Ba2IrO4 (001) (space group I4/mmm) by DFT-r2SCAN => γ_surf 0.4 J/m^2
Pmc21 AlInN2(100) [wurtzite (11-20)] on R-3m B6P(0001), fit 2 by r²SCAN+rVV10 => interfacial work of separation 4.05 J/m^2, shortest interatomic distance across the interface 1.52 angstrom, interface dipole -0.915 eV
3C-Ag(110)/trigonal MgI2(0001) junction by r²SCAN+rVV10 => shortest interatomic distance across the interface 3.08 angstrom, interface dipole 0.951 eV
Mo0.75W0.25Te2/WTeS vdW heterojunction by r²SCAN+rVV10 with HSE06 band edges (remark: this method failed a lab check: barrier for holes) => valence band discontinuity ΔE_v (positive if higher in WTeS) -0.946 eV
I4/mcm Fe2B(001) on Fm-3m SrO(100) by r²SCAN+rVV10 (remark: this method failed a lab check: work of separation) => interfacial work of separation 2.05 J/m^2
cubic HfC(100)/orthorhombic ScAlN2(110) [wurtzite (10-10)] junction, fit 2 by r²SCAN+rVV10 (remark: this method failed a lab check: work of separation) => interfacial work of separation 1.61 J/m^2
cubic TaC(100)/L12 TmIn3(100) junction by r²SCAN+rVV10 => interfacial work of separation 2.34 J/m^2, shortest interatomic distance across the interface 2.43 angstrom, ΔΦ (TaC relative to TmIn3) 0.0615 eV
Im-3m Ta(100) on I-42d AgGaS2(110) by r²SCAN+rVV10 (remark: this method failed a lab check: work of separation) => interfacial work of separation 3.24 J/m^2
B1 NaH(100)/wurtz-stannite Cu2MgSiSe4(110) heterojunction by r²SCAN+rVV10 with HSE06 band edges => valence band discontinuity ΔE_v (positive if higher in NaH) -1.02 eV, conduction band discontinuity ΔE_c (positive if higher in NaH) 1.76 eV
tetragonal Ba4Sb2O(101)/triclinic Mg2V2O7(010) heterojunction by r²SCAN+rVV10 with HSE06 band edges => valence band discontinuity ΔE_v (positive if higher in Ba4Sb2O) 3.58 eV, conduction band discontinuity ΔE_c (positive if higher in Ba4Sb2O) 0.311 eV
NaCl-type PaN(111) deposited on rhombohedral NaRhO2(0001) by r²SCAN+rVV10 with HSE06 band edges (remark: this method failed a lab check: a barrier's change between two metals on one substrate) => n-SBH 2.09 eV, p-SBH 1.16 eV
P63/mmc Sc2O2S(0001) on P42/mnm TiO2(100) by r²SCAN+rVV10 with HSE06 band edges => valence band discontinuity ΔE_v (positive if higher in Sc2O2S) 1.17 eV, conduction band discontinuity ΔE_c (positive if higher in Sc2O2S) 1.03 eV
Ti2AlN/Cd2SeTe(001) by r²SCAN with HSE06 band edges (remark: this method failed a lab check: a barrier's change between two contacts on one III–V crystal; this method failed a lab check: a barrier's change between two nitrides or other such compounds on Si or Ge) => n-SBH -0.243 eV, p-SBH 1.34 eV
Ge0.7Si0.3O2 gate dielectric on GaN by r²SCAN with hybrid band edges (remark: a learned potential made the glass; this method failed a lab check: barrier for electrons) => conduction-band offset ΔE_c (Ge0.7Si0.3O2 relative to GaN) 1.62 eV
3C-Ag(111)/orthorhombic Y3TaO7(110) junction by r²SCAN+rVV10 => shortest interatomic distance across the interface 2.32 angstrom, interface dipole 1.03 eV
B1 TbTe(100) deposited on antiferroelectric PbZrO3(001) by r²SCAN+rVV10 with HSE06 band edges (remark: this method failed a lab check: a barrier's change between two metals on one substrate; 4f levels left out) => n-SBH 0.194 eV, p-SBH 3.34 eV